First-principles data

DFT-r2SCAN run on grain boundary diffusion of Re along the Σ5 (210)[001] symmetric tilt grain boundary in fcc Rh (remark: this method missed its lab check) finished: ΔE_sub of Re relative to the most stable Re state there = 0.00 eV, energy difference between the substitutional Re–vacancy pair on Rh sites and the most stable state of Re there = 1.11 eV, E(Re interstitial or interstitialcy) − E(most stable Re state there) = 1.22 eV